Compound & lab value & Functional & Remark & Result \\
\hline
Bi$_2$SiO$_5$(100) with an Al(110) overlayer & - & r2SCAN+rVV10 with HSE06 band edges & this method failed a lab check: a barrier's change between two metals on one substrate & electron Schottky barrier 0.682 eV; hole Schottky barrier 3.06 eV \\
film of CdF$_2$(110) on Si(110), coincidence cell 4 & the interface of Si with CdF2: conduction band offset 0.6 eV (Si's edge is the higher, film, across a thin CaF2 layer on Si(111), XPS) & r2SCAN+rVV10 with HSE06 band edges & - & valence band offset E$_v$(CdF$_2$) − E$_v$(Si) -4.70 eV; conduction band offset E$_c$(CdF$_2$) − E$_c$(Si) -0.589 eV \\
Fm-3m LuS(100) on P-4m2 Ga2AsP(100) [zincblende (110)] & - & r2SCAN+rVV10 with HSE06 band edges & this method failed a lab check: a barrier's change between two metals on one substrate & electron Schottky barrier 1.30 eV; hole Schottky barrier 0.462 eV \\
film of AlAs(100) on monoclinic Al$_2$O$_3$(100) & - & r2SCAN+rVV10 with HSE06 band edges & - & valence band offset E$_v$(AlAs) − E$_v$(Al$_2$O$_3$) 3.79 eV; conduction band offset E$_c$(AlAs) − E$_c$(Al$_2$O$_3$) -0.872 eV \\
Sr$_2$SnS$_4$(100) with an Au(110) overlayer, coincidence cell 2 & - & r2SCAN+rVV10 with HSE06 band edges & this method failed a lab check: a barrier's change between two metals on one substrate & electron Schottky barrier 0.974 eV; hole Schottky barrier 2.61 eV \\
Dy$_2$O$_3$(110) deposited on GaP(110) & - & r2SCAN+rVV10 & - & work of separation W$_{sep}$ 1.61 J m⁻²; minimum distance across the interface d$_{min}$ 1.90 Å; interface dipole -2.63 eV \\
Pd$_3$B(001) deposited on α-W(110) & - & r2SCAN+rVV10 & - & work of separation W$_{sep}$ 4.40 J m⁻²; minimum distance across the interface d$_{min}$ 2.16 Å; CPD -0.00415 eV \\
vertical MoS$_2$/InSe heterostructure of monolayers & - & HSE06 with r2SCAN's spin-orbit shift & - & calculated bandgap of InSe 2.39 eV; calculated bandgap of MoS$_2$ 2.07 eV \\
Ba$_3$MgNb$_2$O$_9$(10$\bar{1}$2) deposited on CuInS$_2$(101) & - & r2SCAN+rVV10 & - & work of separation W$_{sep}$ 1.11 J m⁻²; minimum distance across the interface d$_{min}$ 2.11 Å; interface dipole -1.24 eV \\
HfN/Si(001) metal-semiconductor junction & - & r2SCAN with HSE06 band edges & this method failed a lab check: a barrier's change between two nitrides or other such compounds on Si or Ge & electron Schottky barrier 0.317 eV; hole Schottky barrier 0.802 eV \\
R-3 ZnTiO3(0001) on R-3m KNdTe2(10-14) & - & r2SCAN+rVV10 & - & work of separation W$_{sep}$ 1.03 J m⁻²; minimum distance across the interface d$_{min}$ 2.41 Å; interface dipole -0.157 eV \\
film of CaCd$_2$P$_2$(10$\bar{1}$1) on Ba$_2$TiO$_4$(001) & - & r2SCAN+rVV10 with HSE06 band edges & - & valence band offset E$_v$(CaCd$_2$P$_2$) − E$_v$(Ba$_2$TiO$_4$) 3.08 eV; conduction band offset E$_c$(CaCd$_2$P$_2$) − E$_c$(Ba$_2$TiO$_4$) -1.07 eV \\
film of HfS$_2$(0001) on Cs$_2$SnCl$_6$(111) & - & r2SCAN+rVV10 with HSE06 band edges & - & valence band offset E$_v$(HfS$_2$) − E$_v$(Cs$_2$SnCl$_6$) 0.998 eV; conduction band offset E$_c$(HfS$_2$) − E$_c$(Cs$_2$SnCl$_6$) -1.07 eV \\
BaF$_2$(111) with an AuSn(0001) overlayer & - & r2SCAN+rVV10 with HSE06 band edges & this method failed a lab check: a barrier's change between two metals on one substrate & electron Schottky barrier 3.22 eV; hole Schottky barrier 5.61 eV \\
film of NiTiO$_3$(0001) on GaSb(111)A & - & r2SCAN+rVV10 with HSE06 band edges & - & valence band offset E$_v$(NiTiO$_3$) − E$_v$(GaSb) -3.09 eV; conduction band offset E$_c$(NiTiO$_3$) − E$_c$(GaSb) 0.459 eV \\
vertical HfNBr/SnS heterostructure of monolayers & - & r2SCAN+rVV10 with HSE06 band edges & this method failed a lab check: barrier for holes & valence band offset E$_v$(SnS) − E$_v$(HfNBr) 1.95 eV \\
Sr$_2$Sn(100) deposited on Ta$_3$N$_5$(110) & - & r2SCAN+rVV10 & - & work of separation W$_{sep}$ 1.23 J m⁻²; minimum distance across the interface d$_{min}$ 2.55 Å; interface dipole -1.79 eV \\
BaAg$_2$(011) deposited on cubic TaN(100), coincidence cell 2 & - & r2SCAN+rVV10 & - & work of separation W$_{sep}$ 1.11 J m⁻²; minimum distance across the interface d$_{min}$ 2.38 Å; CPD -0.787 eV \\
a-Er$_{0.5}$Zn$_{0.5}$O$_{0.91}$N$_{0.23}$/GaN interface & - & r2SCAN with hybrid band edges & a learned potential made the glass; this method failed a lab check: barrier for electrons; 4f levels left out & electron barrier height 0.280 eV \\
Cmc21 Bi2SiO5(100) on Cmc21 Ge2ON2(110) & - & r2SCAN+rVV10 & - & work of separation W$_{sep}$ 1.93 J m⁻²; minimum distance across the interface d$_{min}$ 1.78 Å; interface dipole -2.09 eV \\
FeAs$_2$(101) deposited on monoclinic Ga$_2$O$_3$(100) & - & r2SCAN+rVV10 & - & work of separation W$_{sep}$ 0.634 J m⁻²; minimum distance across the interface d$_{min}$ 2.54 Å; interface dipole 0.442 eV \\
Fm-3m Ag(110) on Pnnm CaCl2(110), fit 4 & - & r2SCAN+rVV10 with HSE06 band edges & this method failed a lab check: a barrier's change between two metals on one substrate & electron Schottky barrier 2.33 eV; hole Schottky barrier 4.72 eV \\
Pnnm PtGe2(010) on P63/mmc InGaO3(11-20) & - & r2SCAN+rVV10 & this method failed a lab check: work of separation & work of separation W$_{sep}$ 1.82 J m⁻² \\
Ca/GaSb(001) metal-semiconductor junction & - & r2SCAN & - & interfacial energy -3.18 J m⁻² \\